{"compound": "cubic ordered GaAs0.25P0.75", "space_group": "P-43m", "method": "DFT (r2SCAN)", "band gap's slope at 300 K (by thermal expansion) [meV/K]": 0.02, "band gap's zero point shift (by thermal expansion) [meV]": 7, "band gap's shift at 300 K (by thermal expansion) [meV]": 10}
{"compound": "tetragonal SnBeCu2Te4", "space_group": "I-4", "method": "DFT (r2SCAN)", "band gap's slope at 300 K (by vibrations at a fixed lattice) [meV/K]": -0.13, "band gap's zero point shift (by vibrations at a fixed lattice) [meV]": -19, "band gap's shift at 300 K (by vibrations at a fixed lattice) [meV]": -50}